PBEsol gives NaDyPb₂ (space group No. 123) a rise of pressure for each kelvin at fixed volume and 300 K by PBEsol of 2.49 MPa/K and an adiabatic warming under pressure at 300 K by PBEsol of 14.1 K/GPa.
PBEsol predicts that ScNiAl₂ (space group No. 63) has a rise of pressure for each kelvin at fixed volume and 300 K by PBEsol of 3.50 MPa/K.
PBEsol gives Zr2BN (space group Cmcm) a rise of pressure for each kelvin at fixed volume and 300 K by PBEsol of 3.44 MPa/K.
PBEsol gives ZnAl₃Sb₄ (space group No. 215) a rise of pressure for each kelvin at fixed volume and 300 K by PBEsol of 0.67 MPa/K.
PBEsol gives CaAlAcO₄ (space group No. 107) a rise of pressure for each kelvin at fixed volume and 300 K by PBEsol of 4.79 MPa/K.
PBEsol gives rock-salt LaAs a rise of pressure for each kelvin at fixed volume and 300 K by PBEsol of 2.01 MPa/K.
PBEsol gives YTh₂S (space group No. 160) a rise of pressure for each kelvin at fixed volume and 300 K by PBEsol of 1.86 MPa/K and an absolute value of the change of pressure for each kelvin at fixed volume and 300 K by PBEsol of 1.86 MPa/K.
PBEsol predicts that ZrSi (space group No. 225) has a rise of pressure for each kelvin at fixed volume and 300 K by PBEsol of 2.45 MPa/K.
PBEsol gives RhTe2 (space group Pnnm) a rise of pressure for each kelvin at fixed volume and 300 K by PBEsol of 2.23 MPa/K and an absolute value of the mean linear thermal expansion at 300 K by PBEsol of 7.0 10⁻⁶/K.
PBEsol predicts that HoTl (space group No. 221) has a rise of pressure for each kelvin at fixed volume and 300 K by PBEsol of 3.14 MPa/K and an absolute value of the change of pressure for each kelvin at fixed volume and 300 K by PBEsol of 3.14 MPa/K.
PBEsol gives LaIr₂Ge₂ (space group No. 129) a rise of pressure for each kelvin at fixed volume and 300 K by PBEsol of 3.96 MPa/K and an absolute value of the change of pressure for each kelvin at fixed volume and 300 K by PBEsol of 3.96 MPa/K.
PBEsol predicts that Ho₃AlC (space group No. 221) has a rise of pressure for each kelvin at fixed volume and 300 K by PBEsol of 1.91 MPa/K and an absolute value of the mean linear thermal expansion at 300 K by PBEsol of 7.5 10⁻⁶/K.
PBEsol predicts that rock-salt ScP (space group No. 225) has a rise of pressure for each kelvin at fixed volume and 300 K by PBEsol of 2.84 MPa/K.
PBEsol gives KB₆ (space group No. 221) a rise of pressure for each kelvin at fixed volume and 300 K by PBEsol of 1.92 MPa/K.
PBEsol predicts that YAu₂Si₂ (space group No. 139) has a rise of pressure for each kelvin at fixed volume and 300 K by PBEsol of 4.97 MPa/K.
PBEsol gives LiSrBi (space group No. 129) a rise of pressure for each kelvin at fixed volume and 300 K by PBEsol of 1.84 MPa/K.
PBEsol predicts that Hf₂Ti₄CN (space group No. 71) has a rise of pressure for each kelvin at fixed volume and 300 K by PBEsol of 2.55 MPa/K and an absolute value of the mean linear thermal expansion at 300 K by PBEsol of 5.9 10⁻⁶/K.
PBEsol gives ScNbN₂ (space group No. 194) a rise of pressure for each kelvin at fixed volume and 300 K by PBEsol of 4.49 MPa/K.
PBEsol gives HoIn3 (space group Pm-3m) a rise of pressure for each kelvin at fixed volume and 300 K by PBEsol of 3.35 MPa/K and an absolute value of the change of pressure for each kelvin at fixed volume and 300 K by PBEsol of 3.35 MPa/K.
PBEsol gives CsBaOs₄P₄ (space group No. 123) a rise of pressure for each kelvin at fixed volume and 300 K by PBEsol of 1.98 MPa/K and an absolute value of the change of pressure for each kelvin at fixed volume and 300 K by PBEsol of 1.98 MPa/K.
PBEsol predicts that hexagonal ZrP (space group P63/mmc) has a rise of pressure for each kelvin at fixed volume and 300 K by PBEsol of 3.04 MPa/K and an absolute value of the change of pressure for each kelvin at fixed volume and 300 K by PBEsol of 3.04 MPa/K.
PBEsol predicts that Sm₃SnC (space group No. 221) has a rise of pressure for each kelvin at fixed volume and 300 K by PBEsol of 1.86 MPa/K and an absolute value of the mean linear thermal expansion at 300 K by PBEsol of 7.7 10⁻⁶/K.
PBEsol gives Nb4SnB2S (space group P-6m2) a rise of pressure for each kelvin at fixed volume and 300 K by PBEsol of 3.38 MPa/K.
PBEsol gives Zr₂HgN (space group No. 194) a rise of pressure for each kelvin at fixed volume and 300 K by PBEsol of 3.33 MPa/K and an absolute value of the mean linear thermal expansion at 300 K by PBEsol of 7.6 10⁻⁶/K.